formula, space group, case, method, smallest-magnitude principal component of the carbon-13 HFC tensor [MHz], ¹³C hyperfine principal value A2 (intermediate in magnitude) [MHz], largest-magnitude principal component of the carbon-13 HFC tensor [MHz], core-polarization contribution to the ¹³C isotropic hyperfine coupling constant [MHz]
carbon, "Fd-3m, no. 227", "substitutional Cr, charge -1, spin 1/2, about D2d symmetry, nucleus: C with 4 C at 1.54 to 1.56 Å, 2.96 Å from the atom with the most spin, mean of 4 alike", HSE06, -0.75, -0.98, 1.73, 0.13
4H-SiC, P63mc, "Si on C's site next to Ti on Si's site, 4H polytype, charge +1, spin 1/2, on the quasi-cubic site of C and the quasi-cubic site of Si, about C3v symmetry, nucleus: C with 3 Si at 1.86 to 1.90 Å and 1 Ti at 1.97 Å, 3.02 Å from the atom with the most spin, mean of 3 alike", HSE06, 1.46, 1.61, 15.1, -4.00